Computed values

Cu4P (I4/m) / hybrid DFT (HSE06) / mean atomic volume: 12.1 Å3/atom
GaAl2B2N5 (Imm2) / DFT (r2SCAN) / mean atomic volume: 8.6 Å3/atom
Co2C (Pnnm) / hybrid DFT (HSE06) / minimum optical phonon frequency ω_min at the Γ point (imaginary modes negative): 140.4 1/cm
Ba2MgCdZn2Se6 (C2/m), biaxially strained by -0.8% in the (010) plane / DD-RSH-CAM / calculated band gap: 3.21 eV